First-principles data

r2SCAN run on Gd3Ni6Si2 [Im-3m] finished: shear elastic modulus = 68 GPa, modulus of elasticity in tension = 172 GPa
the study of a defect (r2SCAN+rVV10, against HSE06's band edges) run on CdI2-type SiS2 [P-3m1], As_S defect finished: defect formation energy E_f (E_F at midgap, most favorable chemical potentials) = 1.70 eV